DFT results

According to DFT (LDA), Tl₂MgTe₄ in R-3m, no. 166 has a lowest ω_opt(Γ) (< 0 if imaginary) of 12.42 1/cm.